With PBE+D3(BJ), we obtain for monoclinic WMo3S6Se2 (Cm, monoclinic) (at 4 GPa) an atomic volume of 17 Å3/atom.
Calculations on ZnCd3O4 (Pm-3m) with PBE yield an average DOS within approximately ±0.4 eV of the Fermi level of 0.047 states/eV per atom.
With PBEsol, we obtain for tetragonal CoPdNi6 (P4/mmm, tetragonal) an atomic volume of 11 Å3/atom.
Calculations on monoclinic Nb3Mo5N8 (Cm, monoclinic) with PET-MAD-S 1.6 (machine-learned potential) yield an E_form of -0.8 eV atom⁻¹.
Calculations on trigonal Bi3Te2S (P-3m1, trigonal) (-2.4% biaxial strain in the (0001) plane, other dimensions held) with PBE+D3(BJ) yield an E(ε) − E(0) of 12.57 meV atom⁻¹ and an average in-plane normal stress (+ tensile, − compressive) of -2.818 GPa.
Calculations on Mg2SnS4 (Pnma) (-1.2% uniaxial strain along [010]) with LDA yield an effective mass of electrons of 0.24 m0.
With PET-OMAD-S+D3(BJ) (machine-learned potential), we obtain for orthorhombic In2Ga2SeTe3 (Fmm2, orthorhombic) (-2.25% biaxial strain in the (001) plane) an E(ε) − E(0) of 7.466 meV atom⁻¹ and an average in-plane normal stress (+ tensile, − compressive) of -2.144 GPa.
Calculations on tetragonal Ca4BiAs (I4mm, tetragonal) (at 1.5 GPa) with PBE (remark: without LO-TO splitting) yield a maximum zone-center phonon frequency (no LO-TO splitting) of 234 cm⁻¹.